{"formula": "SnCu4Ti", "sg": "F-43m, no. 216", "xc": "r2SCAN", "states at the Fermi level [per eV per atom]": 0.39}
{"formula": "InYS3", "sg": "R-3, no. 148", "xc": "r2SCAN", "mean electron mass [m_e]": 0.87}
{"formula": "Al3MgBa", "sg": "I-4m2, no. 119", "xc": "r2SCAN", "resistivity times mean free path along worst axis [×10⁻¹⁶ Ω m²]": 34.4}
{"formula": "SnF2", "sg": "Cc, no. 9", "xc": "r2SCAN+rVV10", "electron density of states mass [m_e]": 0.81, "effective density of conduction states at 300 K [per cm³]": 1.8e+19, "distance to the next conduction band [eV]": 0.69, "hole mass [m_e]": 1.3, "hole density of states mass [m_e]": 2.4, "effective density of valence states at 300 K [per cm³]": 9.4e+19}
{"formula": "C13H14O3", "sg": "P-1, no. 2", "xc": "r2SCAN+rVV10", "elastic constant (C11) [GPa]": 16.7, "elastic constant (C12) [GPa]": 9.2, "elastic constant (C13) [GPa]": 8.9, "elastic constant (C22) [GPa]": 17.6, "elastic constant (C23) [GPa]": 9.3, "elastic constant (C33) [GPa]": 18.3}
{"formula": "MnZr4Te8", "sg": "C2/m", "xc": "r2SCAN+rVV10", "electrons per atom (filled shells, Te 5p)": 4.4, "band centre from the Fermi level (filled shells, Te 5p) [eV]": -3.21}
{"formula": "NdSbO4", "sg": "P21/c", "xc": "r2SCAN", "electron mass (along b) [m_e]": 0.48, "electron mass (at 6° from the normal to the ab plane) [m_e]": 0.55, "electron mass (at 6° from a) [m_e]": 0.73}
{"formula": "In3Ta2Zr4N3", "sg": "C2/c, no. 15", "xc": "r2SCAN", "states at Fermi level with spin-orbit coupling [per eV per atom]": 0.38}